DFT results

Co2NiSi6 (space group Immm), at 20 GPa | GGA-PBE | unit cell dimension a 3.683 Å | unit cell dimension b 5.210 Å | lattice constant c 11.04 Å | crystallographic density Dx 5.412 g/cm³ | average nearest-neighbor distance 2.247 Å | shortest Ni nearest-neighbour distance 2.264 Å
tetragonal ordered Sn₀.₅Ge₀.₅Pb₃ (space group P4̄2m, no. 111), biaxial ε∥ = +1.5%, (001) plane | r2SCAN meta-GGA | unit cell dimension a 6.827 Å | lattice constant c 6.683 Å | crystallographic density Dx 7.647 g/cm³ | average nearest-neighbor distance 2.873 Å | shortest Pb nearest-neighbour distance 2.809 Å | maximum first-shell Pb–neighbour separation r_max 2.995 Å
face-centered cubic Al | GGA-PBEsol | unit cell dimension a 4.015 Å | crystallographic density Dx 2.769 g/cm³ | average nearest-neighbor distance 2.839 Å | min. NN distance for Al 2.839 Å [measured: a = 4.05 Å (99.5% purity), density = 2.698 g/cm³ (fcc, 298 K)]
tetragonal Pb₂NiN₂ (space group I4/mmm, no. 139), at p = 4 GPa | rev-vdW-DF2 | unit cell dimension a 3.729 Å | lattice constant c 11.71 Å | crystallographic density Dx 10.22 g/cm³ | average nearest-neighbor distance 2.023 Å | shortest Ni nearest-neighbour distance 1.764 Å | maximum first-shell Ni–neighbour separation r_max 1.764 Å
trigonal Sn₃STe₂ (space group P3̄m1, no. 164), uniaxially strained by -1% along [0001] | GGA-PBEsol | unit cell dimension a 4.342 Å | lattice constant c 10.39 Å | crystallographic density Dx 6.299 g/cm³ | average nearest-neighbor distance 3.014 Å | shortest Sn nearest-neighbour distance 2.905 Å | maximum first-shell Sn–neighbour separation r_max 3.125 Å
Janus SnSSe (space group P3m1, no. 156), at p = 4 GPa | PBE+D3(BJ) | unit cell dimension a 3.704 Å | lattice constant c 5.533 Å | crystallographic density Dx 5.803 g/cm³ | average nearest-neighbor distance 2.617 Å | shortest Se nearest-neighbour distance 2.673 Å | maximum first-shell Se–neighbour separation r_max 2.673 Å
cubic Mg₂AuAg (space group Fm3̄m, no. 225), biaxial ε∥ = +3%, (111) plane | DFT-LDA | unit cell dimension a 6.535 Å | crystallographic density Dx 8.425 g/cm³ | average nearest-neighbor distance 2.743 Å | shortest Mg nearest-neighbour distance 2.742 Å | maximum first-shell Mg–neighbour separation r_max 2.858 Å | out-of-plane strain ε⊥ for the (111) orientation -1.605 %
trigonal Ta₂VC₃ (space group P3̄m1, no. 164) | GGA-PBE | unit cell dimension a 3.114 Å | lattice constant c 7.528 Å | crystallographic density Dx 11.79 g/cm³ | average nearest-neighbor distance 2.178 Å | shortest Ta nearest-neighbour distance 2.200 Å | maximum first-shell Ta–neighbour separation r_max 2.237 Å